compound & space group & system & theory & length of the slip vector, b [Å] \\
\hline
CoSi₂ & Fm3̄m, #225 & shear displacement of 1/2[11̄0] across the (111) slip plane, cut at d = 1.54 Å, normal strain ε⊥ = −3% (tension positive), with the work term of the constant normal stress included & r²SCAN & 3.759 \\